Simulation summary

Task: estimate the DFT-PBEsol result for a substitutional Zn impurity at the In site (ZnIn) (site 1 of 2) in Cu$_2$HgIn$_2$S$_5$ (copper mercury indium sulfide) in P1 (1-in-8 replacement).
Answer: substitution energy 0.00 eV

Q: What does optB88-vdW give for a substitutional W impurity at the Sn site (WSn) in L12 SnPd$_3$ in Pm$\bar{3}$m (1-in-8 replacement) (remark: doubtful: it includes the strain energy of another functional's geometry)?
A: The substitution energy is 2.08 eV.

Q: What does r²SCAN+SOC give for a substitutional Ti impurity at the Nb site (TiNb) (6-fold site) in Nb$_3$B$_2$ (niobium boride) in P4/mbm (1-in-18 replacement)?
A: The substitution energy is 0.19 eV.

Q: What does PET-OMAD-S (machine-learned potential) give for Cd substituting for Ga (site 3 of 4) in Ga4AlPSb4 in R3m (1 in 12)?
A: The substitution energy is 0.72 eV.

Q: What does DFT-r2SCAN give for Se substituting for P in CaZn2P2 in P-3m1 (1 in 12)?
A: The substitution energy is 0.26 eV.

Q: What does DFT-r2SCAN give for a substitutional W impurity at the In site (WIn) in CuAl2-type In$_2$Ag (1-in-16 replacement)?
A: The substitution energy is 3.52 eV.

Q: What does PET-MAD-S 1.6 (machine-learned potential) give for Nb substituting for V in FrVN2 in Fd-3m (1 in 8)?
A: The substitution energy is -0.23 eV.

Q: What does DFT-PBEsol give for Li substituting for Ag in AgCu7 in Cmmm (1 in 4)?
A: The substitution energy is -0.41 eV.

Task: estimate the DFT-PBEsol result for a substitutional Se impurity at the Te site (SeTe) in In$_3$SbTe$_2$ in P$\bar{3}$m1 (1-in-8 replacement).
Answer: substitution energy -0.19 eV

Q: What does vdW-DF-C09 give for a substitutional Bi impurity at the Si site (BiSi) in monoclinic La$_2$SiO$_5$ (1-in-4 replacement) (remark: doubtful: it includes the strain energy of another functional's geometry)?
A: The substitution energy is 7.97 eV.

Q: What does DFT-r2SCAN give for a substitutional Sn impurity at the Zn site (SnZn) in ordered Mg$_{0.625}$Zn$_{0.375}$ in P6$_3$/mcm (1-in-12 replacement)?
A: The substitution energy is 0.09 eV.

Q: What does PET-OMAD-S (machine-learned potential) give for Na substituting for Ti in TiPd2 in I4/mmm (1 in 9)?
A: The substitution energy is 2.81 eV.